[DFT (PBE)] rhombohedral BaYbPBr [R3m, rhombohedral], (11-20) slab, 8.9 Å thick film: average nearest-neighbor distance = 2.879 angstrom, geometric slab thickness excluding atomic radii = 6.994 angstrom, minimum distance between any two atoms = 2.758 angstrom
[DFT (PBE)] monoclinic ordered W0.4Mo0.6 [C2/m, monoclinic], (100) slab, 12.9 Å thick film: average nearest-neighbor distance = 2.638 angstrom, geometric slab thickness excluding atomic radii = 11.29 angstrom, minimum distance between any two atoms = 2.534 angstrom
[DFT (PBEsol)] tetragonal Ru2Al3 [I4/mmm, tetragonal], (001) slab, 14.3 Å thick film: average nearest-neighbor distance = 2.518 angstrom, geometric slab thickness excluding atomic radii = 12.49 angstrom, minimum distance between any two atoms = 2.467 angstrom
[r2SCAN+rVV10] monoclinic Sn2GeZnO4 [Pm, monoclinic], free-standing 2D crystal, number of layers: 1: average nearest-neighbor distance = 2.001 angstrom, geometric thickness (center to center of the outermost atoms) = 2.367 angstrom, a-axis length = 4.067 angstrom, lattice parameter b = 6.825 angstrom
[DFT (PBEsol)] matlockite PbFCl, (100) slab, 8.1 Å thick film: average nearest-neighbor distance = 2.522 angstrom, geometric slab thickness excluding atomic radii = 6.235 angstrom, minimum distance between any two atoms = 2.289 angstrom
[DFT (PBE)] hexagonal TiMoN2 [P-6m2, hexagonal], (11-20) slab, 5.7 Å thick film: average nearest-neighbor distance = 2.047 angstrom, geometric slab thickness excluding atomic radii = 4.199 angstrom, minimum distance between any two atoms = 1.984 angstrom
[DFT (PBEsol)] orthorhombic WTa [Cmmm, orthorhombic], (010) slab, 13.7 Å thick film: average nearest-neighbor distance = 2.735 angstrom, geometric slab thickness excluding atomic radii = 11.46 angstrom, minimum distance between any two atoms = 2.676 angstrom
[DFT (PBE)] monoclinic Hf4CN3 [C2/m, monoclinic], (010) slab, 6.5 Å thick film: average nearest-neighbor distance = 2.150 angstrom, geometric slab thickness excluding atomic radii = 4.908 angstrom, minimum distance between any two atoms = 2.099 angstrom
[rev-vdW-DF2] hexagonal NbSeTe [P6_3mc, hexagonal], free-standing 2D crystal, 2 layers thick: average nearest-neighbor distance = 2.673 angstrom, geometric thickness (center to center of the outermost atoms) = 10.25 angstrom, mean interlayer distance = 6.730 angstrom
[DFT (PBEsol)] monoclinic Zn2HfSnO6 [P2_1/c, monoclinic], (010) slab, 10.7 Å thick film: average nearest-neighbor distance = 1.976 angstrom, geometric slab thickness excluding atomic radii = 10.54 angstrom, minimum distance between any two atoms = 1.880 angstrom
[DFT (PBEsol)] orthorhombic In2Ga3P2As3 [Imm2, orthorhombic], (010) slab, 8.1 Å thick film: average nearest-neighbor distance = 2.439 angstrom, geometric slab thickness excluding atomic radii = 6.681 angstrom, minimum distance between any two atoms = 2.377 angstrom
[DFT (PBEsol)] FeB-type TiSi [Pnma], (010) surface, 7.2 Å film: average nearest-neighbor distance = 2.440 angstrom, geometric slab thickness excluding atomic radii = 5.646 angstrom, minimum distance between any two atoms = 2.354 angstrom
[DFT (PBEsol)] SrCd2As2 [P-3m1], (0001) surface, 14.7 Å film: average nearest-neighbor distance = 2.756 angstrom, geometric slab thickness excluding atomic radii = 12.31 angstrom, minimum distance between any two atoms = 2.614 angstrom
[DFT (LDA)] LiCd [Fd-3m], (001) surface, 11.3 Å film: average nearest-neighbor distance = 2.778 angstrom, geometric slab thickness excluding atomic radii = 10.01 angstrom, minimum distance between any two atoms = 2.753 angstrom
[PBE+D3(BJ)] orthorhombic ordered MoS1.5Se0.5 [Pmn2_1, orthorhombic], free-standing 2D crystal, 2 layers thick: average nearest-neighbor distance = 2.420 angstrom, geometric thickness (center to center of the outermost atoms) = 9.456 angstrom, mean interlayer distance = 6.165 angstrom
[r2SCAN+D3(BJ)] BiSbSeTe2 [C2/m], sheet, 1 layer: average nearest-neighbor distance = 2.995 angstrom, geometric thickness (center to center of the outermost atoms) = 7.189 angstrom, a-axis length = 4.235 angstrom, lattice parameter b = 7.349 angstrom